We ran the study of doping limits (r2SCAN, against HSE06's band edges) on rhombohedral TlPb3HfNb3O13 (R3, No. 146) and found that its p-type doping limit above the valence-band top is 1.29 eV.